## amorphous SiO2 surface bearing 4.1 OH groups per nm², reaction O-H* + Ru(tmm)(CO)3 → O-Ru(CO)3(tmm·H)* (Ru(tmm)(CO)3 = tricarbonyl(trimethylenemethane)ruthenium) at a full inhibitor layer of acetic acid (bound by AcOH + OH* → C2H3O2* + H2O; 3.4 per nm²), 1.45 nm² supercell
r2SCAN+rVV10 results
remark: an unconfirmed saddle; one patch of a glass that a learned potential made; the slab has a lower form
reacting H-C distance at the transition state: 1.36 Å
reacting Ru-O distance at the transition state: 3.63 Å
reacting O-H distance at the transition state: 1.43 Å
reacting Ru-C distance at the transition state: 2.37 Å

## amorphous Ta2O5 surface bearing 4.7 OH groups per nm², reaction O-H* + Ru(EtCp)2 → O-Ru(EtCp)* + EtCpH (Ru(EtCp)2 = bis(ethylcyclopentadienyl)ruthenium) at a full inhibitor layer of trimethoxy(propyl)silane (bound by Si(nPr)(OMe)3 + H* → SiC5H13O2* + CH4O; 1.6 per nm²), 1.27 nm² supercell
r2SCAN+rVV10 results
remark: an unconfirmed saddle; one patch of a glass that a learned potential made; the slab has a lower form
reacting H-C distance at the transition state: 1.10 Å
reacting Ru-O distance at the transition state: 2.85 Å
reacting O-H distance at the transition state: 2.24 Å
reacting Ru-C distance at the transition state (shortest of 5): 2.16 Å
reacting Ru-C distance at the transition state (longest of 5): 2.55 Å

## amorphous HfO2 surface bearing 6.7 OH groups per nm², reaction O-H* + HfCp2Me2 → O-Hf(C5H5)2Me* + CH4 (HfCp2Me2 = bis(cyclopentadienyl)dimethylhafnium) at a full inhibitor layer of acetylacetone (enol) (bound by Hacac + OH* → C5H7O2* + H2O; 3.3 per nm²), less one molecule per cell,, 1.19 nm² supercell
r2SCAN+rVV10 results
remark: a spectator ligand has slipped on or left its metal; an unconfirmed saddle; one patch of a glass that a learned potential made
reacting H-C distance at the transition state: 1.51 Å
reacting Hf-O distance at the transition state: 2.11 Å
reacting O-H distance at the transition state: 1.11 Å
reacting Hf-C distance at the transition state: 2.50 Å

## amorphous Si3N4 with surface densities of 4.3 NH2 and 4.3 NH per nm², reaction N-H* + Ru(EtCp)2 → N-Ru(EtCp)* + EtCpH (Ru(EtCp)2 = bis(ethylcyclopentadienyl)ruthenium) at a full inhibitor layer of CF3COOH (bound by CF3COOH + NH2* → C2O2F3* + NH3; 3.4 per nm²), 1.16 nm² supercell
r2SCAN+rVV10 results
remark: one patch of a glass that a learned potential made; the slab has a lower form
reacting H-C distance at the transition state: 1.43 Å
reacting Ru-N distance at the transition state: 2.30 Å
reacting N-H distance at the transition state: 1.29 Å
reacting Ru-C distance at the transition state (shortest of 5): 2.38 Å
reacting Ru-C distance at the transition state (longest of 5): 3.69 Å

## amorphous Al2O3 surface bearing 7.2 OH groups per nm², reaction O-H* + AlMe2(OiPr) → O-AlMe(OiPr)* + CH4 (AlMe2(OiPr) = isopropoxodimethylaluminium) at a full inhibitor layer of acetic acid (bound by AcOH + OH* → C2H3O2* + H2O; 5.4 per nm²), less one molecule per cell,, 1.11 nm² supercell
r2SCAN+rVV10 results
remark: one patch of a glass that a learned potential made; the reference layer relaxed to a lower form; the slab has a lower form
reacting H-C distance at the transition state: 1.44 Å
reacting Al-O distance at the transition state: 1.90 Å
reacting O-H distance at the transition state: 1.20 Å
reacting Al-C distance at the transition state: 2.06 Å

## amorphous TiO2 with 4.1 OH per nm², reaction O-H* + Ru(EtCp)2 → O-Ru(EtCp)* + EtCpH (Ru(EtCp)2 = bis(ethylcyclopentadienyl)ruthenium) at a full inhibitor layer of 3-hexyne (bound by hexyne + H* → C6H11*; 2.7 per nm²), less one molecule per cell,, 1.46 nm² cell
r2SCAN+rVV10 results
remark: an unconfirmed saddle; one patch of a glass that a learned potential made
reacting H-C distance at the transition state: 1.42 Å
reacting Ru-O distance at the transition state: 2.08 Å
reacting O-H distance at the transition state: 1.22 Å
reacting Ru-C distance at the transition state (shortest of 5): 2.23 Å
reacting Ru-C distance at the transition state (longest of 5): 3.32 Å

## bare W(110), reaction [C6H5N]H* + Hf(MeCp)2Me(OMe) → [C6H5N]Hf(MeCp)2(OMe)* + CH4 (Hf(MeCp)2Me(OMe) = methoxo(methyl)bis(methylcyclopentadienyl)hafnium) at a full inhibitor layer of aniline (bound by aniline → C6H6N* + ½ H2; 2.0 per nm²), 1.48 nm² cell
r2SCAN+rVV10 results
remark: a spectator ligand has slipped on or left its metal
reacting H-C distance at the transition state: 1.36 Å
reacting Hf-N distance at the transition state: 2.37 Å
reacting N-H distance at the transition state: 1.36 Å
reacting Hf-C distance at the transition state: 2.42 Å

## bare Ru(0001), reaction [C5H6O2]H* + Ru(EtCp)(dmpd) → [C5H6O2]Ru(EtCp)* + Hdmpd (Ru(EtCp)(dmpd) = (2,4-dimethylpentadienyl)(ethylcyclopentadienyl)ruthenium) at a full inhibitor layer of acetylacetone (enol) (bound by Hacac → C5H7O2* + ½ H2; 2.5 per nm²), less one molecule per cell,, 1.57 nm² cell
r2SCAN+rVV10 results
reacting H-C distance at the transition state: 1.48 Å
reacting Ru-O distance at the transition state: 2.36 Å
reacting O-H distance at the transition state: 1.17 Å
reacting Ru-C distance at the transition state (shortest of 5): 2.14 Å
reacting Ru-C distance at the transition state (longest of 5): 3.57 Å

## hydroxylated monoclinic ZrO2(-111), with 4.5 bridging OH per nm², reaction O-H* + Ru(EtCp)2 → O-Ru(EtCp)* + EtCpH (Ru(EtCp)2 = bis(ethylcyclopentadienyl)ruthenium) at a full inhibitor layer of acetic acid (bound by AcOH + OH* → C2H3O2* + H2O; 4.5 per nm²), less one molecule per cell,, 1.33 nm² cell
r2SCAN+rVV10 results
reacting H-C distance at the transition state: 1.33 Å
reacting Ru-O distance at the transition state: 3.13 Å
reacting O-H distance at the transition state: 1.34 Å
reacting Ru-C distance at the transition state (shortest of 5): 2.18 Å
reacting Ru-C distance at the transition state (longest of 5): 3.23 Å

## Cu2O(100) with 5.6×10¹⁴ cm⁻² bridging OH (copper native oxide model), reaction O-H* + Ru(tmm)(CO)3 → O-Ru(CO)3(tmm·H)* (Ru(tmm)(CO)3 = tricarbonyl(trimethylenemethane)ruthenium) at a full inhibitor layer of bis(dimethylamino)dimethylsilane (bound by SiMe2(NMe2)2 + H* → SiC4H12N* + C2H7N; 1.4 per nm²), 1.43 nm² supercell
r2SCAN+rVV10 results
reacting H-C distance at the transition state: 1.41 Å
reacting Ru-O distance at the transition state: 2.22 Å
reacting O-H distance at the transition state: 1.20 Å
reacting Ru-C distance at the transition state: 3.23 Å

## wz-CoO(0001) with 5.7 bridging OH nm⁻², as a model of the native oxide on cobalt, reaction O-H* + Ru(tmm)(CO)3 → O-Ru(CO)3(tmm·H)* (Ru(tmm)(CO)3 = tricarbonyl(trimethylenemethane)ruthenium) at a full inhibitor layer of acetic acid (bound by AcOH + OH* → C2H3O2* + H2O; 5.7 per nm²), less one molecule per cell,, 1.40 nm² supercell
r2SCAN+rVV10 results
remark: an unconfirmed saddle
reacting H-C distance at the transition state: 2.13 Å
reacting Ru-O distance at the transition state: 2.60 Å
reacting O-H distance at the transition state: 0.97 Å
reacting Ru-C distance at the transition state: 3.12 Å